Simulation summary

Zn6InGa8 in R-3, (0001) surface, 9.4 Å film | r²SCAN | theoretical bandgap: 0.00 eV
Hg₂SeTe in Pmn2₁, (100)-oriented surface, slab thickness = 4.5 Å | PBEsol | electron affinity: 3.95 eV
NaRbS in P4/nmm, (100)-oriented surface, slab thickness = 7.0 Å | r²SCAN | surface formation energy: 0.44 J m⁻²
VRbOI₄ in C2/m | rev-vdW-DF2 | net spin moment: 0.08 μ_B/atom
Au₂Pd₃Ca in R3̄m | PET-OMat-S (machine-learned potential) | volume per atom: 17.7 Å³ per atom
face-centered cubic elemental ruthenium, (110)-oriented surface, slab thickness = 4.0 Å | PBEsol | density of states within about 0.2 eV of the Fermi energy: 1.528 states/eV per atom
MoTaN in P4/nmm, (110)-oriented surface, slab thickness = 8.7 Å | HSE12s | work function φ: 3.73 eV
SnAu₂Mg in Fm3̄m, (110)-oriented surface, slab thickness = 4.8 Å | r2SCAN+SOC (remark: doubtful: it includes the strain energy of another functional's geometry) | surface formation energy: 0.58 J m⁻²
silicon(IV) sulfide in Pna2₁, (110)-oriented surface, slab thickness = 13.9 Å | LDA | electron affinity: 5.26 eV
CaK₈Se₉ in Cm, dopants on mutually distant sites | N12 | theoretical widest DOS gap near the Fermi level EF: 0.447 eV | theoretical energy separation between the highest filled and lowest empty states: 0.447 eV
InGa3N2Sb2 in R3m, (11-20) surface, 3.8 Å film | HSE06 | IP: 5.49 eV
Al₅Pt in I4/mcm, Co-for-Pt substitution, substitution level 1/4 | r²SCAN | energy of substitution: 1.29 eV
In₄GeS₃ in I4/mmm, (100)-oriented surface, slab thickness = 5.6 Å | PBEsol (remark: doubtful) | density of states within about 0.2 eV of the Fermi energy: 0.252 states/eV per atom
BiMoF₆ in R3̄, Sb-for-Bi substitution, substitution level 1/4 | mBEEF (remark: doubtful: it includes the strain energy of another functional's geometry) | energy of substitution: 0.65 eV
LuPdPb in P-62m | r²SCAN | ΔHf: -0.75 eV per atom
ZrGe3 in Cmcm, (001) surface, 9.6 Å film | LDA | work function φ: 4.41 eV
BaMnP2Se8 in P-3, (10-10) surface, 10.5 Å film | PBEsol | IP: 5.47 eV
La2Ni2O5 in C2/c, In substituting for Ni (6-fold site), 1 in 8 | r²SCAN | a-axis lattice constant: 7.902 angstrom | unit-cell parameter b: 7.843 angstrom | lattice parameter c: 7.569 angstrom | average distance from the dopant site to its 6 nearest neighbors: 2.130 angstrom | change in cell volume per atom: 3.048 %
Zn₆CoIr in Pmm2 | r2SCAN+rVV10+SOC | density of states within about 0.4 eV of the Fermi energy: 0.413 states/eV per atom
BaBiS2F in P4/nmm, (100) surface, 6.3 Å film | HISS+SOC | electron affinity: 4.29 eV
CuCsF₃ in P4/mbm, (101)-oriented surface, slab thickness = 10.0 Å | r²SCAN | net spin moment: 0.20 μ_B/atom
NbZr₃Se₈ in R3̄m, atomically thin sheet, 2 layers thick | r2SCAN+D3(BJ) | average nearest-neighbour interatomic distance: 2.644 angstrom | thickness excluding van der Waals radii: 9.579 angstrom | mean spacing of neighbouring layers: 6.357 angstrom
Ni₄Pd in I4/m, (110)-oriented surface, slab thickness = 4.0 Å | EAM (force field) | surface formation energy: 2.06 J m⁻²
NiNbTa in Fddd | PBEsol | volume per atom: 15.2 Å³ per atom
In₃AsSb₂ in C2/m | r²SCAN | shortest interatomic distance d_min: 2.481 angstrom
RuTiSi in Pnma, (100)-oriented surface, slab thickness = 12.1 Å | r2SCAN+SOC | theoretical bandgap: 0.00 eV
In₂PAs in Pca2₁, (100)-oriented surface, slab thickness = 10.9 Å | AM05 (remark: doubtful: it includes the strain energy of another functional's geometry) | surface formation energy: 0.47 J m⁻²
Zn₄PdPt in C2/m, (110)-oriented surface, slab thickness = 13.4 Å | PET-MAD-S 1.6 (machine-learned potential) | surface formation energy: 1.34 J m⁻²
Cd₃Zn₅S₂Se₄Te₂ in Cm | PBEsol | electron effective mass: 0.08 mₑ
Al₇Ag₂La₃ in R3̄m, neutral La monovacancy (20-fold site), 48-atom supercell | MS1 | density of states within about 0.4 eV of the Fermi energy: 0.420 states/eV per atom
Al₈Mo₂Nb, thin (100)-oriented layer, approximately 14 Å thick, indexed in the ordered unit cell, with Co on the outermost Al sites | r²SCAN (remark: doubtful: the cell isn't fully relaxed) | net spin moment: 0.17 μ_B/atom
Pd₂LaMg in R3̄m, (112̄0)-oriented surface, slab thickness = 9.0 Å | TM | density of states within about 0.2 eV of the Fermi energy: 0.618 states/eV per atom